DFT results

| compound | case | method | activation entropy at 298 K and 1 bar (from separated reactants, singlet path) [J/(mol K)] | zero-point contribution to the activation enthalpy (from separated reactants, singlet path) [kJ/mol] |
|---|---|---|---|---|
| gas-phase oxidative addition Ir(C2H4)Cp + NH3 → IrH(C2H4)(NH2)Cp | - | ωB97X-D3(BJ) | -155.8 | 1.3 |
| gas-phase protolysis Pt(MeCp)(CH3)3 + HCl → Pt(CH3)3Cl + MeCpH | MeCpH: 1-methylcyclopentadiene | ωB97X-D3(BJ) | -147.6 | 3.0 |